Ga3PbCo3Mn (R3, rhombohedral) ((0001) in-plane biaxial strain of +2%) was studied in PET-OMat-S (machine-learned potential) (remark: doubtful: it relaxed to a cell whose proportions differ from the given one's by over 8%), where its E_strained − E_unstrained equals 4.582 meV/atom and its average in-plane stress (tensile positive) equals 2.468 GPa.
β-quartz silica (uniaxial [1-100] strain of +0.75%) was studied in BKS (force field), where its E_strained − E_unstrained equals 0.326 meV/atom and its uniaxial stress σ (positive in tension) equals 1.018 GPa.
Within SevenNet-l3i5 (machine-learned potential), mercury sulfide (P63mc, hexagonal) (uniaxial [11-20] strain of +1%) is found to have an E_strained − E_unstrained of 0.328 meV/atom and a uniaxial stress σ (positive in tension) of 0.391 GPa.
NbWMo2S8 (P3m1) (-0.75% uniaxial strain along [1-100]) was studied in PBE+D3(BJ), where its E_strained − E_unstrained equals 0.690 meV/atom and its uniaxial stress σ (positive in tension) equals -1.556 GPa.